ZnLiNaSeS (space group Cm)
functional: DFT-r2SCAN
static k value: 9.5

Sn2Mn4Mg4SiGe (space group Imm2)
functional: DFT-PBEsol
electronic density of states near the Fermi level (within about 0.4 eV): 0.575 states/eV per atom
electron spin polarization in an energy window around EF: -21.39 %
isotropic shear modulus μ (Hill approximation): 41.33 GPa
VRH-averaged elastic modulus E: 105.8 GPa
highest Γ-point phonon frequency of the simulation cell: 332.5 cm-1
largest local spin magnetic moment μ_spin: 2.180 μB